Calculated properties

A surface Si atom (bonded to 3 Si, and to Hf of the adsorbate; 0.3 Å below the adsorbate-free surface's top heavy atom) beside the adsorbed product of the step Hf(NEtMe)4 → Hf(NEtMe)3* + NEtMe* on unpassivated silicon (100) in the p(2×2) tilted-dimer structure (coverage 0.85 per nm²) was studied in PBEsol ΔSCF on r2SCAN+rVV10 geometries (remark: its lab check passed, but had no case like this; the product may have lower forms), where its core-level Si 2p3/2 binding energy (from the vacuum level of the adsorbate-free surface, calibrated to one measured line) equals 104.11 eV and its core-level Si 2p3/2 binding-energy shift (relative to the substrate's own line) equals -0.23 eV.
missing O atom near the interface of amorphous ZrO₂ with amorphous Al₂O₃ (1.1 Å into the amorphous Al2O3 from interface 2, at a site bonded to 2 Al + 1 Zr) was studied in r2SCAN (remark: one site in one model; a lower structure may be missing; the same calculation in HSE06 missed its lab check), where its effective correlation energy U (charge +1) equals -0.40 eV.
An O atom (bonded to 2 In, 1 Ga and 1 Zn at 1.85 to 2.39 Å) in a-InGaZnO₄ (low density, 5.53 g/cc) (defect-free, quenched sample 4) was studied in LAK on r2SCAN geometries (remark: such values missed their lab check; a learned potential made the glass), where its quadrupole coupling C_Q of ¹⁷O equals -3.13 MHz.
A Mn dopant on a Hf site in baddeleyite-type hafnium oxide (in its lowest form at each charge) was studied in HSE06 (remark: the supercell may bias an open shell's anisotropy; it may have changed its form; not checked against measurements), where its transition level above the valence band top at -2% biaxial strain in the (001) plane (-1/-2) equals 3.199 eV.
Within rev-vdW-DF2, F in place of one W atom in the top plane of the W(110) surface (F relaxes off the site) (remark: metastable, as the impurity lies lower away from the site) is found to have a height of F above the clean surface's top atoms of 1.28 Å, a displacement of F from the lattice site of 1.95 Å, a distance from F to the nearest W of 2.13 Å, a Bader charge of F of -0.72 e and a largest displacement of a host atom of 0.10 Å.
The reaction SiH2(NEt2)2 → C8H21N2Si* + H* (by C-H scission; SiH2(NEt2)2 = bis(diethylamino)silane) on pristine Cu(111) (1.48 nm² cell, gas at 10 Pa) was studied in transition-state theory on r2SCAN+rVV10 (remark: this method missed its lab check on sticking probabilities; assumes that the H is carried off; with estimated vibrations), where its log10 of the net rate per site in s⁻¹, ignoring competing reactions (150 °C) equals 2.8, its log10 of the net rate per site in s⁻¹, ignoring competing reactions (250 °C) equals 4.1, its log10 of the net rate per site in s⁻¹, ignoring competing reactions (350 °C) equals 4.1 and its log10 of the net rate per site in s⁻¹, ignoring competing reactions (450 °C) equals 3.6.
Si₃Ge in the P-4m2 structure with 12.5% Al occupancy of the Ge sublattice (1.5×10²¹ cm⁻³) (ordered alloy, periodic array of neutral dopants, at the undoped r2SCAN lattice, no spin-orbit coupling) was studied in HSE06 on r2SCAN geometries (remark: not checked against measurements), where its energy of the conduction valley at 0.33 of the way from Γ to Z relative to the band edge (undoped host) equals 0.180 eV and its change on doping in the energy of the conduction valley at 0.33 of the way from Γ to Z relative to the band edge equals -0.040 eV.
oxygen-deficient antipolar Pbca Hf₀.₅Zr₀.₅O₂ with cation fractions of 12.5% Y and 6.25% Ge compensated by vacancies at 3.12% of the oxygen positions (stress-free, one quasi-random Hf13Zr13Y4Ge2O62 cell) was studied in HSE06 on r2SCAN+rVV10 geometries (remark: not checked against measurements), where its calculated band gap (counting any defect levels) equals 5.27 eV.